First-principles data

Formula & Space group & System & Functional & Remark & Result \\
\hline
initially bare InP(110), after adsorbing 0.7 O per nm² & - & removal of one surface atom as InO(g), 1.47 nm² cell & HSE06//r2SCAN+rVV10 & not checked against measurements; an upper bound; this coverage is unstable against its neighbours, or a lower structure was missed & E_removal (easiest site found, any ligands from the surface) 5.49 eV \\
amorphous mixed oxide of indium, gallium and zinc in the atomic proportions 1:3:6 & - & Ga atom (bonded to 5 O; 3.68 Å from the defect) at interstitial H (charge +1; as a hydroxyl; nearest metals Ga at 2.4 Å, Ga at 2.5 Å, Zn at 2.8 Å, In at 3.4 Å and Zn at 3.5 Å) & r2SCAN meta-GGA & not checked against measurements; a learned potential made the glass; without the cell's charged background, about 0.2 eV higher per unit of positive charge; with the core hole its sign may differ & Ga 1s binding energy shift in the initial-state approximation, relative to the Ga mean in the pristine film -0.05 eV; change in the atom's initial-state Ga 1s binding energy on introducing the defect 0.07 eV \\
GeTe & R3m & polar rhombohedral structure, in compression along [0001], other stresses relaxed & r2SCAN meta-GGA & - & lowest phonon frequency at 4% compressive strain (small-supercell wavevectors, translational modes excluded, negative if imaginary) 1.66 THz; lowest phonon frequency at 6% compressive strain (small-supercell wavevectors, translational modes excluded, negative if imaginary) 1.54 THz \\
product complex (PC) for the ligand exchange TaH2F3(g) + AlH3(g) → TaH3F2(g) + AlH2F(g) & - & total electron spin 0 & ωB97X-D3(BJ) & - & Ta-F bond length (bond that breaks during the reaction) 3.86 Å; MBO of the Ta–F bond that breaks in the reaction 0.00; Al-H bond length (bond that breaks during the reaction) 2.50 Å; MBO of the Al–H bond that breaks in the reaction 0.04; d(Ta–H) for the bond formed by the reaction 1.75 Å; Ta–H Mayer BO (bond made in the reaction) 0.95 \\
Ge(100)-(2×1) with 0.5 ML OH and 0.5 ML H (one of each on every dimer, OH all on one side of the row) & - & band of the bend of OH bonded to Ge (mixed with the antisymmetric N-C stretch of CH3 bonded to N; rock of CH3 bonded to N; one mode per cell) at the reacting site after the step O-H* + Hf(NMe2)4 → O-Hf(NMe2)3* + HNMe2, lateral cell size 1.3 nm² & DFT (PBEsol) & another conformer than in r2SCAN+rVV10; the product may have lower forms & harmonic wavenumber 1066 cm^-1 \\
reaction HCOOH* → HCO* + OH* on Rh(111) precovered with 2.5 Me-amd per nm² & - & 1.57 nm² cell, Me-amd: N,N'-dimethylacetamidinate & optB88-vdW//rev-vdW-DF2 & the same calculation in rev-vdW-DF2 missed its lab check on clean surfaces' barriers; the barrier may be too high, as the path starts above the reactants' lowest state; the clean surface's value is doubtful; the clean surface's cell may differ in width & coverage-induced shift of the transition-state energy from its clean-surface value, both relative to the gas phase -0.16 eV \\
initially bare (110)-oriented rutile SnO2 after a surface uptake of 3.1 × 10¹⁴ HBr/cm² & - & lateral cell area of 1.29 nm² & r2SCAN+rVV10 & from a provisional projection; sensitive to the slab's thickness & Br-Sn ICOHP (avg.), added Br attached to 1 Sn -4.59 eV; ICOBI bond index of the Br–Sn bonds, averaged over added Br with Sn coordination number 1 0.69 \\
Ta(NH2)3I2 + NH3 → Ta(NH2)4I + HI (gas-phase protonolysis) & - & - & transition-state theory with Eckart tunneling on r2SCAN-D4//ωB97X-D3(BJ) & the same calculation in ωB97M-V missed its lab check on rates & log10 k_HPL at 100 °C (k in cm³/molecule/s) -16.9; log10 k_HPL at 200 °C (k in cm³/molecule/s) -15.9; log10 k_HPL at 300 °C (k in cm³/molecule/s) -15.4; log10 k_HPL at 400 °C (k in cm³/molecule/s) -15.1 \\
C2H4/In0.5Ga0.5As(110) adsorption system with a bare substrate & - & molecularly adsorbed at 0.69 per nm² & HSE06-D3//r2SCAN+rVV10 & the same calculation in r2SCAN+rVV10 missed its lab check; the alloy is an ordered stand-in & energy of adsorption, negative when adsorption is favorable -0.63 eV \\
the reaction CO2* → CO* + O* on Ir(211) precovered with 9.1 CO per nm² & - & 1.09 nm² cell & optB88-vdW//rev-vdW-DF2 & the same calculation in rev-vdW-DF2 missed its lab check on clean surfaces' barriers; it binds differently on the clean surface & coverage-induced shift of the transition-state energy from its clean-surface value, both relative to the gas phase 1.09 eV \\
the gas-phase insertion SiH(N(CH3)2)3 + SiF2 → CH3N(CH3)Si(N(CH3)2)(SiHF2)N(CH3)CH3 & - & - & transition-state theory with Eckart tunneling on r2SCAN-D4//ωB97X-D3(BJ) & the same calculation in ωB97M-V missed its lab check on rates; may be far slower at low pressure & log10 k_HPL at 100 °C (k in cm³/molecule/s) -21.5; log10 k_HPL at 200 °C (k in cm³/molecule/s) -20.1; log10 k_HPL at 300 °C (k in cm³/molecule/s) -19.1; log10 k_HPL at 400 °C (k in cm³/molecule/s) -18.5 \\
solid In2(tBu)4(C2H6NO)2 (C2H6NO has SMILES CN(C)[O-]) & - & molecular crystal, space group P-1, Z = 2 in the primitive cell, hypothetical structure based on the Ga analogue & rev-vdW-DF2 & the real compound may be bridged, and far less volatile & calculated density 1.471 g/cm³ \\